Relaxed structures from a DFT study of these cases:
- C on O's site with added H near the interface of amorphous SiO2 on amorphous InGaZnO4 (model 2)
- C on O's site near the interface of amorphous SiO2 on amorphous InGaZnO4 (model 2)

They can include metastable forms and reference structures, such as a clean host or a free molecule. Learned potentials proposed many of the starting structures, and made any amorphous part.

A periodic cell (CGa20HIn20O149Si35Zn20, charge +7), relaxed in HSE06:
246
Lattice="11 0 0 0 11 0 0 0 26.7144" pbc="T T T"
Zn 8.8 1.267 0.05
O 4.596 3.178 -0.001
O 1.15 6.992 0.032
O 3.625 9.003 0.006
O 6.809 1.44 0.231
In 10.83 9.102 0.19
Zn 10.707 3.475 0.48
O 7.104 3.946 0.535
O 6.563 9.511 0.643
O 6.509 6.897 0.714
Ga 2.655 10.36 0.767
O 9.476 10.6 0.836
Zn 5.662 0.174 1.124
Zn 2.724 7.62 1.058
O 3.805 0.487 1.54
Zn 0.006 6.166 1.521
Zn 2.773 2.184 1.59
O 1.491 9.204 1.705
O 9.519 2.467 1.758
O 9.031 5.582 1.811
O 3.796 6.299 1.771
O 0.86 4.362 1.899
O 9.774 8.086 1.977
In 8.145 9.474 2.068
Zn 10.395 0.68 2.191
In 7.989 3.765 2.531
In 5.622 6.625 2.595
O 1.117 1.458 2.713
O 3.381 3.28 3.009
In 2.62 5.198 2.994
Ga 8.854 6.865 3.143
O 6.316 10.534 3.125
O 6.709 2.26 3.226
O 1.044 6.811 3.245
O 7.284 7.894 3.335
In 0.136 3.191 3.513
O 6.659 5.12 3.539
Ga 1.578 8.606 3.537
O 9.049 10.893 3.464
O 3.467 8.726 3.642
Zn 4.938 2.561 3.764
Ga 7.476 0.795 3.921
Ga 4.756 10.004 3.971
O 9.362 4 4.137
Zn 2.076 0.684 4.193
O 4.058 0.66 4.46
O 4.386 6.19 4.562
O 0.96 10.052 4.566
O 1.643 4.541 4.838
O 9.396 6.776 4.938
Ga 5.894 5.139 5.239
In 0.378 6.171 5.318
Zn 7.07 8.449 5.268
Zn 9.843 10.875 5.286
O 10.812 2.079 5.376
Ga 3.784 7.729 5.486
O 5.22 9.067 5.512
O 8.071 1.154 5.606
O 4.822 3.548 5.566
O 1.782 7.763 5.611
Ga 3.005 3.768 5.833
In 9.042 3.037 5.967
O 2.427 1.973 6.116
O 6.72 6.705 6.18
O 8.502 9.478 6.15
O 7.344 4.294 6.345
Ga 8.466 5.907 6.413
Ga 1.208 9.471 6.42
In 4.18 0.753 6.537
O 10.144 4.924 6.731
Ga 0.75 1.613 6.876
O 2.937 10.008 6.872
O 0.065 10.934 6.907
O 3.905 7.093 7.279
Zn 7.792 0.27 7.381
Zn 6.566 2.882 7.509
O 5.947 0.965 7.6
O 3.013 4.344 7.588
Ga 9.243 8.687 7.607
O 0.086 8.473 7.685
Zn 5.737 7.095 7.901
O 8.485 2.231 7.98
O 8.736 6.94 8.033
Ga 2.96 5.995 8.386
O 0.755 2.64 8.525
Zn 10.853 4.625 8.531
O 3.553 1.063 8.586
Zn 2.784 2.833 8.704
O 1.153 6.078 8.81
O 8.433 9.835 8.842
In 3.636 9.902 8.794
O 6.439 5.718 9.124
Ga 0.813 7.815 9.256
O 5.305 8.644 9.26
O 6.335 3.046 9.533
Ga 8.179 6.024 9.563
O 2.552 8.393 9.674
Ga 8.365 2.738 9.77
O 9.239 4.496 9.817
O 0.823 10.878 9.822
In 5.115 1.361 9.986
O 3.932 5.983 10.015
Ga 0.405 1.628 10.076
Zn 9.908 10.347 10.083
Ga 5.337 4.63 10.223
O 9.624 1.385 10.396
O 3.847 3.233 10.355
In 7.104 9.139 10.406
Ga 4.138 7.695 10.706
O 0.056 8.538 10.757
O 3.758 10.779 10.892
O 8.164 7.16 11.022
O 6.386 0.091 11.091
O 0.994 4.443 11.162
In 1.805 9.934 11.353
O 1.361 2.022 11.626
O 8.052 2.825 11.664
Ga 2.578 3.449 11.683
O 8.721 9.862 11.678
O 5.707 8.152 11.792
C 0.829 5.507 11.859
Zn 9.412 4.272 11.996
O 5.85 4.937 11.969
O 10.636 5.93 12.056
In 8.015 0.801 12.312
O 1.859 6.049 12.338
In 9.731 8.072 12.31
O 3.168 8.529 12.254
In 4.819 9.973 12.516
In 6.835 6.576 12.776
Zn 6.675 3.502 12.947
O 3.386 3.664 13.233
O 1.411 10.866 13.264
In 0.401 1.736 13.476
O 6.324 1.727 13.519
Zn 1.943 7.572 13.472
O 8.158 4.844 13.606
O 10.28 3.47 13.69
O 0.28 8.582 13.707
O 9.524 0.71 13.814
O 8.373 7.538 13.82
In 3.729 5.238 14.329
O 5.572 10.418 14.284
O 5.384 6.495 14.358
Si 0.984 9.84 14.47
Si 9.134 4.082 14.712
Si 5.617 0.948 14.785
O 4.068 1.444 15.045
O 1.649 2.632 15.053
O 2.55 6.735 15.136
O 8.708 9.598 15.214
O 2.249 9.274 15.254
Si 9.535 10.944 15.282
O 8.127 3.004 15.353
Si 8.379 8.046 15.384
O 0.114 10.688 15.505
H 1.026 3.098 15.631
Si 3.11 2.396 15.881
O 9.896 4.848 15.911
Si 5.5 7.205 15.858
O 6.929 7.836 16.014
O 6.455 1.218 16.142
O 3.866 3.88 16.054
Si 2.853 8.041 16.128
O 4.425 8.359 16.083
O 9.354 7.265 16.371
O 9.051 0.845 16.477
Si 7.864 1.919 16.544
O 5.077 6.004 16.83
Si 9.457 5.843 17.161
O 2.602 1.95 17.291
Si 4.624 4.581 17.404
O 2.272 7.869 17.581
O 5.911 3.768 17.818
O 8.095 5.232 17.806
O 8.073 2.571 17.98
O 10.528 6.056 18.315
O 0.476 0.792 18.377
Si 7.386 3.932 18.5
O 3.548 4.664 18.551
Si 1.76 1.763 18.669
O 1.23 3.183 19.214
Si 2.481 7.955 19.208
O 9.792 9.726 19.334
Si 10.711 0.05 19.614
O 2.961 9.431 19.587
O 2.831 1.077 19.653
O 3.615 6.951 19.722
Si 10.816 6.507 19.861
O 1.103 7.472 19.86
Si 3.707 5.382 20.023
O 7.342 3.925 20.092
O 9.758 1.106 20.4
O 9.655 7.399 20.547
Si 2.514 10.709 20.464
Si 1.177 3.95 20.649
O 0.043 5.106 20.648
O 5.156 5.159 20.61
O 0.918 10.636 20.623
Si 9.24 8.957 20.695
O 2.576 4.717 20.938
O 7.657 8.996 21.073
Si 6.416 4.476 21.309
O 0.983 2.798 21.767
Si 9.304 0.561 21.86
O 9.787 9.965 21.906
O 3.204 10.792 21.892
O 7.699 0.482 22.049
O 7.251 5.6 22.078
O 5.867 3.308 22.287
Si 7.183 9.949 22.316
O 5.589 9.837 22.377
O 9.978 1.51 22.976
Si 4.363 10.675 22.971
Si 0.403 2.245 23.148
O 9.412 4.863 23.381
Si 8.121 5.864 23.391
O 8.846 7.321 23.426
O 4.898 1.107 23.47
Si 5.276 2.657 23.618
O 7.781 9.617 23.817
O 1.319 1.207 24.031
O 3.883 3.355 24.179
O 0.396 3.48 24.2
O 3.747 9.868 24.249
O 0.715 6.025 24.316
Si 10.6 4.848 24.434
Si 8.827 8.56 24.445
O 7.25 5.63 24.707
O 6.366 2.85 24.819
O 2.973 7.34 24.843
O 10.253 9.038 24.988
O 5.504 8.143 25.237
Si 3.956 8.583 25.16
Si 1.863 6.305 25.391
Si 1.077 1.291 25.618
Si 3.347 3.509 25.675
O 2.606 4.929 25.896
O 8.109 8.013 25.875
O 10.048 4.89 26
O 10.64 1.817 26.142
O 2.254 2.35 26.266
Si 6.208 2.879 26.416
Si 6.575 8.182 26.426
O 1.329 10.861 26.357
In 8.078 5.658 26.522

A periodic cell (CGa20HIn20O149Si35Zn20, charge +7), relaxed in HSE06:
246
Lattice="11 0 0 0 11 0 0 0 26.7144" pbc="T T T"
Zn 8.785 1.32 0.03
O 4.553 3.225 0.026
O 1.138 7.039 0.032
O 6.782 1.508 0.237
In 10.805 9.136 0.172
Zn 10.708 3.506 0.463
O 7.06 4.025 0.577
O 6.546 9.55 0.63
O 6.497 6.935 0.696
Ga 2.627 10.403 0.74
O 9.459 10.647 0.82
Zn 2.739 7.656 1.044
Zn 5.64 0.208 1.081
O 3.788 0.519 1.524
Zn 0.025 6.186 1.52
Zn 2.767 2.221 1.577
O 9.499 2.493 1.704
O 3.794 6.309 1.746
O 1.475 9.246 1.685
O 9.055 5.615 1.794
O 0.873 4.375 1.902
O 9.762 8.136 1.962
In 8.136 9.521 2.056
Zn 10.381 0.726 2.175
In 8.006 3.793 2.524
In 5.623 6.651 2.573
O 1.112 1.481 2.715
O 3.369 3.283 3.032
In 2.639 5.221 2.998
Ga 8.857 6.904 3.118
O 6.332 10.575 3.113
O 1.056 6.833 3.231
O 6.725 2.302 3.257
O 7.285 7.93 3.319
In 0.182 3.216 3.538
O 6.701 5.171 3.527
Ga 1.621 8.628 3.507
O 3.51 8.75 3.537
O 9.064 10.935 3.466
Zn 4.94 2.564 3.766
Ga 7.489 0.826 3.927
Ga 4.767 10.023 3.928
O 9.383 3.969 4.126
Zn 2.096 0.713 4.18
O 4.071 0.664 4.48
O 4.412 6.212 4.526
O 0.993 10.072 4.557
O 1.671 4.562 4.866
O 9.419 6.769 4.907
Ga 5.914 5.157 5.212
Zn 7.076 8.472 5.249
In 0.412 6.217 5.326
Zn 9.854 10.877 5.295
O 10.841 2.072 5.411
O 4.849 3.576 5.545
Ga 3.826 7.724 5.483
O 1.875 7.782 5.539
O 5.211 9.094 5.492
O 8.071 1.158 5.628
Ga 3.034 3.751 5.845
In 9.063 3.038 5.963
O 2.454 1.96 6.149
O 8.537 9.466 6.106
O 6.731 6.723 6.159
O 7.367 4.311 6.329
Ga 8.485 5.918 6.377
Ga 1.237 9.469 6.373
In 4.194 0.678 6.564
O 10.162 4.925 6.709
Ga 0.776 1.595 6.91
O 2.93 9.991 6.945
O 0.091 10.916 6.961
O 3.95 7.054 7.269
Zn 7.803 0.29 7.399
Zn 6.593 2.921 7.502
O 0.114 8.366 7.478
O 5.952 1.014 7.637
O 3.118 4.296 7.613
Ga 9.279 8.68 7.572
Zn 5.771 7.099 7.891
O 8.508 2.253 7.983
O 8.738 6.94 7.997
Ga 3.025 5.954 8.387
Zn 10.877 4.593 8.493
O 3.555 1.055 8.608
O 0.787 2.59 8.605
Zn 2.803 2.821 8.74
O 1.208 6.01 8.707
O 8.415 9.85 8.769
In 3.434 9.961 8.939
O 6.483 5.733 9.127
Ga 0.807 7.745 9.112
O 5.251 8.698 9.288
Ga 8.248 6.014 9.535
O 6.39 3.07 9.554
O 2.472 8.342 9.732
Ga 8.422 2.741 9.773
O 9.312 4.484 9.822
In 5.194 1.347 9.913
O 3.982 5.972 10.035
Zn 9.948 10.275 10.026
O 0.914 10.843 10.068
Ga 0.434 1.604 10.189
Ga 5.404 4.639 10.231
O 10.598 8.368 10.26
O 9.638 1.317 10.372
O 3.893 3.211 10.389
In 7.168 9.104 10.359
Ga 4.236 7.71 10.645
O 6.457 0.089 11.039
O 8.169 7.078 11.025
O 3.762 10.89 10.983
O 1.379 4.793 11.394
O 8.145 2.825 11.678
Ga 2.658 3.429 11.726
O 8.743 9.833 11.657
In 1.878 10.003 11.65
O 1.284 2.186 11.759
O 5.829 8.125 11.787
O 5.873 4.908 12.023
Zn 9.438 4.287 12.058
O 10.66 5.933 12.104
In 9.836 8.029 12.154
O 3.36 8.569 12.162
In 8.158 0.774 12.281
C 0.882 5.582 12.255
In 5.019 10.037 12.43
H 4.405 4.506 12.816
In 6.927 6.576 12.78
Zn 6.744 3.439 12.989
O 0.607 8.822 13.026
O 3.649 3.962 13.147
O 1.549 6.005 13.261
O 6.464 1.634 13.521
Zn 2.849 7.522 13.631
O 1.593 0.01 13.662
O 8.087 4.811 13.668
O 9.647 0.586 13.848
In 0.461 1.826 13.751
O 10.294 3.561 13.781
O 8.659 7.464 13.757
O 4.292 6.373 14.264
O 5.648 10.322 14.276
Si 1.018 9.654 14.385
Si 5.751 0.844 14.795
O 1.958 2.836 14.826
Si 9.127 4.152 14.799
In 2.674 4.893 14.843
O 6.497 7.515 14.88
O 4.209 1.325 15.028
O 2.181 8.77 15.105
Si 8.066 7.997 15.18
O 8.275 9.596 15.158
Si 9.454 10.689 15.243
O 10.863 9.918 15.445
O 8.284 2.963 15.468
Si 5.135 6.911 15.564
Si 3.154 2.236 15.803
O 9.743 5.129 15.912
O 6.623 1.103 16.129
O 3.962 3.658 16.106
O 2.148 6.377 16.085
O 4.272 8.009 16.34
O 9.207 0.703 16.436
O 5.498 5.667 16.5
O 8.541 7.3 16.528
Si 2.649 7.849 16.462
Si 8.026 1.795 16.58
O 2.45 1.645 17.074
Si 9.192 5.965 17.23
Si 4.821 4.435 17.305
O 2.163 8.442 17.838
O 5.971 3.533 17.899
O 8.101 5.058 17.989
O 8.176 2.388 18.052
O 10.33 6.418 18.252
O 0.422 0.68 18.363
O 3.714 4.782 18.373
Si 1.735 1.629 18.536
Si 7.432 3.714 18.605
O 1.282 3.09 19.06
Si 2.455 8.068 19.415
O 9.835 9.666 19.428
O 2.845 0.982 19.507
O 3.612 6.982 19.613
Si 10.694 0.034 19.663
Si 10.756 6.559 19.831
Si 3.752 5.41 19.881
O 1.091 7.443 19.965
O 2.997 9.381 20.132
O 7.325 3.74 20.193
O 9.692 1.089 20.381
O 0.004 5.045 20.378
Si 1.18 3.926 20.46
O 5.17 5.15 20.543
Si 2.513 10.834 20.604
O 2.568 4.72 20.712
O 9.645 7.387 20.674
O 0.91 10.79 20.725
Si 9.231 8.95 20.791
O 7.636 9.033 21.119
Si 6.381 4.444 21.315
O 0.979 2.848 21.662
Si 9.282 0.598 21.873
O 3.221 0.213 21.984
O 9.764 10 21.975
O 7.679 0.534 22.08
O 7.218 5.586 22.064
O 5.781 3.324 22.316
O 5.535 9.951 22.344
Si 7.136 10.011 22.333
O 9.985 1.589 22.931
Si 4.357 10.8 23.023
Si 0.421 2.314 23.069
O 9.407 4.933 23.345
Si 8.096 5.905 23.364
O 8.785 7.382 23.395
O 4.984 1.129 23.686
Si 5.266 2.709 23.688
O 7.711 9.663 23.84
O 1.315 1.276 23.987
O 0.418 3.555 24.114
O 3.849 3.388 24.2
O 3.692 9.884 24.198
O 0.69 6.092 24.311
Si 10.593 4.894 24.398
Si 8.786 8.609 24.431
O 7.247 5.677 24.696
O 2.962 7.366 24.835
O 6.359 2.998 24.862
O 10.217 9.082 24.969
Si 3.934 8.622 25.133
O 5.485 8.193 25.22
Si 1.84 6.35 25.387
Si 1.05 1.336 25.572
Si 3.308 3.551 25.69
O 2.564 4.969 25.902
O 8.092 8.049 25.867
O 10.04 4.903 25.966
O 10.614 1.869 26.082
O 2.218 2.389 26.261
O 1.306 10.906 26.32
Si 6.558 8.221 26.41
Si 6.177 2.955 26.454
In 8.079 5.694 26.507
O 3.603 9.051 26.692

A periodic cell (CGa20HIn20O149Si35Zn20, charge +5), relaxed in HSE06:
246
Lattice="11 0 0 0 11 0 0 0 26.7144" pbc="T T T"
Zn 8.735 1.355 0.075
O 4.525 3.198 0.07
O 1.203 6.988 0.122
In 10.691 9.152 0.246
O 6.737 1.481 0.322
Zn 10.729 3.457 0.516
O 7.036 3.979 0.666
O 6.504 6.918 0.699
O 6.438 9.52 0.696
Ga 2.519 10.394 0.779
O 9.332 10.666 0.823
Zn 2.813 7.685 1.141
Zn 5.603 0.205 1.188
O 3.743 0.475 1.514
Zn 0.068 6.106 1.548
Zn 2.765 2.183 1.618
O 9.44 2.522 1.718
O 3.812 6.213 1.714
O 1.32 9.255 1.667
O 0.943 4.326 1.909
O 9.083 5.59 1.878
O 9.638 8.19 1.952
In 8.002 9.605 2.139
Zn 10.208 0.72 2.236
O 1.048 1.356 2.408
In 5.604 6.658 2.578
In 8.036 3.739 2.729
O 3.383 3.226 3.083
In 2.743 5.188 3.108
Ga 8.798 6.964 3.106
O 1.069 6.784 3.243
O 3.412 8.739 3.163
O 6.209 10.646 3.209
O 7.194 7.961 3.332
In 0.285 3.128 3.481
O 6.732 5.205 3.536
Ga 1.543 8.602 3.464
O 8.869 10.931 3.51
O 6.706 2.341 3.558
Ga 4.564 10.026 3.767
Zn 4.86 2.445 3.946
Zn 1.818 0.612 4.06
O 9.562 3.871 4.262
O 3.747 0.577 4.414
Ga 7.355 0.856 4.387
O 4.393 6.221 4.477
O 0.857 9.899 4.583
O 9.413 6.858 4.851
O 0.558 1.799 5.026
O 1.811 4.592 5.003
Ga 5.961 5.2 5.229
Zn 6.938 8.579 5.249
Zn 9.979 10.762 5.179
In 0.399 6.194 5.254
O 4.955 9.093 5.394
O 8.735 1.254 5.642
Ga 3.762 7.611 5.58
O 1.856 7.765 5.621
O 4.888 3.686 5.768
O 6.219 0.918 6.115
Ga 3.051 3.746 6.12
O 6.697 6.791 6.07
O 8.441 9.498 6.14
In 9.273 3.153 6.24
O 7.488 4.399 6.285
Ga 8.483 6.052 6.34
In 4.272 0.316 6.46
Ga 1.198 9.378 6.559
O 2.751 1.945 6.669
O 10.187 5.167 6.682
Ga 0.938 1.483 6.803
O 0.102 10.884 6.891
Zn 7.867 0.333 7.233
Zn 6.368 2.896 7.189
O 4.021 6.851 7.243
O 2.86 9.925 7.185
O 10.972 2.824 7.708
Ga 9.21 8.799 7.661
Zn 5.832 7.2 7.832
O 2.807 4.219 7.894
O 0.026 8.538 7.87
O 8.096 2.186 7.997
O 8.58 7.058 7.993
Zn 0.435 4.736 8.132
Ga 3.006 5.991 8.463
O 4.448 0.799 8.578
O 1.253 6.358 8.557
Zn 3.091 2.356 8.707
O 5.631 8.906 8.728
O 8.382 10.019 8.816
In 3.79 9.77 9.049
O 6.288 5.835 9.138
O 1.539 1.251 9.293
O 6.069 3.145 9.251
Ga 0.129 2.381 9.547
Ga 8.042 6.081 9.49
Ga 0.756 7.906 9.53
Ga 8.093 2.773 9.75
O 8.893 4.5 9.861
O 2.619 8.223 9.85
O 3.807 5.776 10.143
Zn 9.597 10.78 10.125
O 0.785 3.988 10.245
Ga 5.299 4.604 10.165
O 9.651 1.694 10.283
In 6.946 9.13 10.27
In 5.264 1.472 10.38
O 3.835 3.076 10.602
O 0.148 9.677 10.613
O 10.868 6.98 10.899
O 7.987 7.313 10.905
O 3.523 10.683 10.992
In 1.556 0.108 11.097
Zn 10.342 5.069 11.117
Ga 3.608 7.291 11.158
O 5.971 10.738 11.254
O 7.254 2.133 11.364
Ga 2.241 3.632 11.419
O 5.341 8.062 11.645
O 8.509 9.916 11.663
O 6.085 4.847 11.893
O 1.449 2.022 12.029
In 9.759 8.295 12.035
O 2.503 5.069 12.549
In 7.361 0.384 12.627
In 6.669 6.714 12.559
O 2.979 7.936 12.74
In 4.261 9.687 12.691
Zn 6.848 3.395 12.806
C 10.001 5.008 13.107
Zn 1.427 6.786 13.347
O 2.053 10.649 13.399
O 0.293 8.503 13.497
O 8.399 7.373 13.614
O 9.033 4.337 13.797
O 10.858 5.543 13.807
O 6.269 1.92 13.866
In 1.288 1.62 14.012
O 5.644 10.5 14.048
O 8.947 0.454 14.063
H 9.456 1.327 14.079
In 3.581 5.023 14.281
O 5.419 6.138 14.312
Si 1.146 9.603 14.297
O 10.52 2.402 14.553
O 2.709 3.006 14.569
Si 5.704 0.853 14.972
O 0.188 10.758 15.008
Si 9.607 3.537 15.212
O 2.354 6.401 15.214
Si 8.405 7.72 15.223
O 9.174 9.126 15.396
Si 9.604 10.643 15.379
O 1.94 8.978 15.518
O 4.26 1.22 15.593
O 6.86 7.962 15.598
Si 5.553 7.06 15.688
O 8.269 2.816 15.751
O 4.319 8.074 15.756
Si 3.423 2.537 15.953
Si 2.768 7.72 16.086
O 6.704 0.788 16.237
O 4.332 3.898 16.154
O 8.982 6.603 16.2
O 10.28 4.425 16.36
O 9.227 0.482 16.668
Si 8.018 1.561 16.777
O 5.561 6.046 16.933
O 2.305 2.223 17.023
Si 9.561 5.557 17.308
Si 4.972 4.663 17.496
O 2.574 7.596 17.652
O 6.084 3.693 18.056
O 8.417 4.806 18.154
O 0.462 0.868 18.297
O 8.039 2.127 18.266
O 10.536 6.326 18.307
Si 1.736 1.864 18.509
O 3.762 4.846 18.507
Si 7.543 3.59 18.762
O 1.274 3.236 19.202
Si 2.663 7.945 19.237
O 2.909 1.108 19.327
O 9.88 9.784 19.344
O 3.096 9.471 19.477
Si 10.791 0.119 19.584
Si 10.929 6.633 19.865
O 1.233 7.571 19.857
Si 3.863 5.41 20.048
O 3.751 7.006 19.956
Si 2.655 10.803 20.281
O 9.864 1.184 20.384
O 7.453 3.638 20.353
O 1.065 10.73 20.515
Si 1.27 4.008 20.629
O 5.312 5.073 20.582
O 0.172 5.198 20.586
O 9.807 7.498 20.639
Si 9.352 9.043 20.73
O 2.709 4.694 20.893
O 7.764 9.068 21.073
Si 6.474 4.37 21.424
O 3.382 10.986 21.692
Si 9.371 0.661 21.841
O 1.036 2.884 21.764
O 9.9 10.083 21.905
O 7.762 0.556 21.988
O 7.258 5.542 22.169
O 5.655 9.901 22.317
Si 7.247 10.029 22.293
O 5.811 3.274 22.397
O 9.991 1.653 22.943
Si 4.392 10.696 22.901
Si 0.437 2.344 23.147
O 9.44 4.928 23.43
O 8.763 7.379 23.435
Si 8.125 5.888 23.468
O 4.912 1.064 23.579
Si 5.243 2.628 23.736
O 7.838 9.727 23.791
O 1.305 1.263 24.013
O 3.683 9.787 24.051
O 3.837 3.314 24.236
O 0.449 3.57 24.197
O 0.691 6.107 24.394
Si 10.615 4.903 24.499
Si 8.8 8.613 24.466
O 7.291 5.647 24.802
O 2.975 7.323 24.84
O 6.321 2.885 24.928
O 10.245 9.025 25.006
Si 3.896 8.618 25.121
O 5.458 8.218 25.244
Si 1.863 6.339 25.463
Si 1.019 1.314 25.606
Si 3.289 3.508 25.726
O 2.577 4.934 25.906
O 8.051 8.126 25.873
O 10.576 1.867 26.078
O 10.054 4.896 26.054
O 2.193 2.36 26.274
O 1.255 10.871 26.288
Si 6.529 8.226 26.439
Si 6.148 2.924 26.535
In 8.075 5.635 26.642
O 3.507 9.079 26.647

A periodic cell (CGa20HIn20O149Si35Zn20, charge +4, net moment 1 μB), relaxed in HSE06:
246
Lattice="11 0 0 0 11 0 0 0 26.7144" pbc="T T T"
Zn 9.035 1.181 0.149
O 6.978 1.452 0.177
Zn 10.807 3.551 0.493
O 7.219 3.929 0.554
O 6.592 6.873 0.672
Zn 5.851 0.103 0.814
O 6.758 9.434 0.858
O 9.733 10.568 0.923
Zn 2.768 7.628 1.004
Ga 2.567 10.494 1.027
O 9.793 7.893 1.204
Zn 2.494 2.488 1.67
O 9.677 2.44 1.832
O 3.878 6.322 1.752
O 1.602 9.08 1.807
O 4.26 10.941 1.79
O 1.139 4.036 1.924
O 9.081 5.377 1.966
O 1.673 0.801 2.12
In 8.492 9.227 2.146
Zn 10.738 6.643 2.218
Zn 10.601 0.628 2.379
In 7.953 3.456 2.534
In 5.675 6.702 2.58
O 3.59 3.266 3.015
In 2.818 5.172 3.091
O 1.368 6.76 3.282
O 7.387 7.715 3.33
O 6.721 2.041 3.428
In 0.046 3.341 3.527
Ga 4.645 10.238 3.473
O 9.032 10.727 3.509
O 6.798 5.1 3.584
Ga 8.435 6.103 3.608
Ga 1.794 8.578 3.595
O 3.656 8.707 3.837
O 6.421 10.203 3.892
Zn 4.907 2.357 4.056
Zn 1.998 0.652 4.154
O 9.883 6.98 4.221
Ga 7.52 0.648 4.334
O 0.285 1.497 4.306
O 9.274 4.03 4.28
O 3.914 0.572 4.542
O 4.49 6.2 4.505
O 1.076 9.854 4.712
O 1.608 4.494 4.892
Zn 7.048 8.672 5.169
Zn 10.18 10.907 5.165
Ga 5.908 5.161 5.31
In 0.399 6.25 5.339
O 8.717 1.234 5.645
Ga 3.842 7.64 5.586
O 4.749 3.659 5.671
O 1.895 7.655 5.84
Ga 2.902 3.678 5.995
O 6.866 6.767 6.05
O 5.179 8.901 6.101
In 9.132 3.172 6.25
O 8.547 9.47 6.233
O 6.242 0.961 6.371
O 7.288 4.276 6.398
O 2.638 1.89 6.496
In 4.498 10.916 6.521
Ga 1.282 9.378 6.636
O 9.943 5.349 6.706
O 0.161 10.917 6.911
Ga 8.134 5.895 7.081
Zn 7.943 0.35 7.289
Ga 0.996 1.458 7.329
Zn 6.253 2.74 7.255
O 4.069 6.696 7.267
O 10.886 2.905 7.356
O 2.873 9.913 7.403
O 2.543 4.267 7.717
Zn 5.767 7.587 7.655
Ga 9.347 8.817 7.727
Zn 0.379 4.636 7.962
O 0.17 8.531 7.993
O 8.063 2.318 8.144
Zn 3.435 2.327 8.376
Ga 2.912 5.964 8.431
O 8.722 7.188 8.367
O 4.585 0.623 8.735
O 6.756 5.742 8.685
O 5.208 3.141 8.937
O 8.575 10.136 8.868
O 1.788 1.458 9.043
O 1.129 6.126 8.951
O 5.628 8.802 9.127
In 3.759 9.77 9.306
Ga 5.602 4.754 9.707
Ga 0.844 7.912 9.686
Ga 8.616 2.82 9.799
Ga 8.154 6.113 9.868
O 2.76 7.994 9.926
O 9.278 4.619 9.982
O 3.929 5.542 10.009
Zn 9.966 10.824 10.085
O 10.049 1.749 10.212
In 7.197 9.289 10.307
Ga 0.828 2.143 10.4
In 5.245 1.439 10.55
O 1.421 3.851 10.717
O 0.365 9.586 10.656
Zn 0.008 5.183 10.876
O 7.368 2.243 11.114
O 8.058 7.465 11.121
Ga 3.127 4.275 11.215
O 3.605 10.748 11.247
O 6.579 5.049 11.261
O 0.12 7.069 11.27
Ga 3.617 7.242 11.455
O 6.213 10.753 11.49
O 4.442 3.086 11.64
O 8.799 10.127 11.649
O 1.031 1.321 11.994
O 5.332 7.807 11.983
In 1.722 10.341 12.075
In 9.816 8.41 12.183
O 2.877 5.734 12.349
Zn 6.406 3.498 12.522
In 7.823 0.709 12.576
O 2.824 8.541 12.676
In 6.839 6.504 12.77
In 4.733 9.686 12.752
H 9.719 5.52 12.964
C 10.572 4.865 13.149
Zn 1.392 7.249 13.381
O 6.372 1.831 13.631
O 0.621 5.394 13.667
O 8.784 7.379 13.706
O 0.331 8.877 13.687
In 0.39 1.888 13.834
O 10.091 3.675 13.777
O 7.621 4.7 13.757
O 9.484 0.739 14.064
O 1.474 0.123 14.181
O 4.893 5.768 14.193
In 2.9 5.04 14.365
O 5.534 10.502 14.39
O 2.01 3.118 14.6
Si 5.563 1.038 14.831
Si 8.747 4.151 14.768
O 6.648 7.445 14.86
Si 0.877 9.823 14.928
O 4.049 1.579 14.994
O 8.255 9.585 14.95
Si 8.183 7.979 15.091
O 2.117 6.698 15.275
Si 5.268 6.777 15.4
Si 9.257 10.774 15.397
O 8.286 2.826 15.493
O 4.301 8.043 15.581
Si 3.024 2.522 15.754
O 9.423 5.148 15.828
O 2.014 9.22 15.846
O 10.649 10.168 15.882
O 6.281 1.36 16.248
O 3.8 3.92 16.196
Si 2.8 7.872 16.173
O 8.658 7.453 16.526
O 8.695 0.547 16.66
Si 7.761 1.843 16.672
O 5.318 5.963 16.78
O 2.187 1.912 16.939
Si 9.091 6.014 17.18
Si 4.637 4.654 17.439
O 2.848 7.6 17.73
O 5.791 3.731 18.021
O 7.92 5.241 17.97
O 8.002 2.556 18.075
O 10.316 6.249 18.172
O 0.319 0.795 18.28
Si 1.626 1.745 18.453
Si 7.294 3.894 18.625
O 3.582 4.965 18.58
O 1.223 3.165 19.096
O 2.785 1.038 19.33
Si 2.59 7.921 19.298
O 9.763 9.717 19.3
Si 10.662 0.05 19.563
O 1.057 7.561 19.6
O 3.013 9.432 19.606
Si 10.796 6.572 19.706
O 7.374 3.891 20.213
Si 3.717 5.393 20.155
O 3.493 6.976 20.224
Si 2.523 10.782 20.335
O 9.739 1.112 20.367
O 0.123 5.15 20.417
Si 1.168 3.911 20.544
O 9.684 7.41 20.535
O 0.929 10.679 20.517
O 5.183 5.138 20.687
Si 9.228 8.956 20.666
O 2.609 4.534 20.931
O 7.636 9.006 20.983
Si 6.424 4.436 21.408
O 0.86 2.784 21.664
O 3.221 0.039 21.751
Si 9.286 0.57 21.828
O 7.673 0.507 21.933
O 9.773 9.975 21.86
O 5.52 9.907 22.153
Si 7.115 9.986 22.189
O 5.858 3.2 22.269
O 7.211 5.524 22.258
Si 4.324 10.705 22.867
O 9.961 1.498 22.956
Si 0.394 2.241 23.108
O 9.536 4.98 23.348
O 8.774 7.392 23.349
O 4.933 1.046 23.532
Si 8.187 5.884 23.481
Si 5.318 2.6 23.64
O 7.663 9.666 23.691
O 1.332 1.215 23.98
O 0.435 3.486 24.125
O 3.705 9.806 24.058
O 3.951 3.342 24.166
O 0.886 6.003 24.232
Si 8.762 8.665 24.335
Si 10.719 4.887 24.412
O 6.458 2.839 24.779
O 3.203 7.29 24.753
O 10.179 9.247 24.766
O 7.471 5.623 24.876
Si 3.954 8.671 25.163
Si 2.019 6.34 25.325
O 5.541 8.393 25.35
Si 1.172 1.264 25.595
Si 3.442 3.505 25.676
O 8.108 8.137 25.764
O 2.707 4.93 25.88
O 10.186 4.904 25.971
O 10.771 1.86 26.148
O 2.375 2.321 26.216
O 1.452 10.804 26.25
Si 6.338 2.9 26.385
O 1.298 7.143 26.547
Si 6.663 8.218 26.474
O 3.498 9.14 26.648
In 10.962 9.068 26.624
O 4.723 3.166 26.672
In 8.316 5.742 26.705
